Calculated properties

rutile germanium dioxide in P4₂/mnm, no. 136, uniaxially strained by -2% along [110] by PBEsol → energy difference ΔE with respect to the unstrained lattice 5.348 meV/atom, longitudinal stress in uniaxial tension (+) or compression (−) -9.009 GPa
EuGe2-type barium disilicide, (112̄0) biaxial strain, ε_∥ = -2.25%, ε_⊥ = 0 by MACE-MPA-0 (machine-learned potential) → energy difference ΔE with respect to the unstrained lattice 10.13 meV/atom, average in-plane normal stress (+ tensile, − compressive) -3.003 GPa
CrMo₂W in F4̄3m, no. 216, -2.25% (001) biaxial strain by MACE-MPA-0 (machine-learned potential) → energy difference ΔE with respect to the unstrained lattice 28.96 meV/atom, average in-plane normal stress (+ tensile, − compressive) -14.21 GPa
Al₂NbPt in P4/mmm, no. 123, uniaxially strained by +1.5% along [001] by WC (remark: doubtful) → energy difference ΔE with respect to the unstrained lattice 0.382 meV/atom